Measurements on ZrO2 (Fm-3m) find a band gap of 5.8 eV (cubic fluorite, indirect). cubic ZrO2 (space group Fm-3m) was studied in GW (G0W0 from PBEsol), where its calculated band gap equals 4.77 eV.
AlCoMoTi (space group Pmmm) ((010) in-plane biaxial strain of -3%) was studied in DFT-PBE, where its maximum distance from Co to its first-shell neighbors equals 3.109 Å and its out-of-plane strain ε_⊥ for the (010) orientation equals 2.909 %.
AsKMg (space group P4/nmm) was studied in PW91, where its lowest zone-centre optic mode frequency (negative when imaginary) equals 92.36 cm⁻¹.
Within DFT-PBE, MgPbSSe (space group R3m) is found to have an a of 4.171 Å, a c-axis lattice parameter of 22.47 Å, a calculated density of 5.040 g/cc, a mean distance to the closest neighbouring atom of 2.587 Å, a shortest center-to-vertex distance in the Se coordination polyhedron of 2.607 Å and a maximum distance from Se to its first-shell neighbors of 2.607 Å.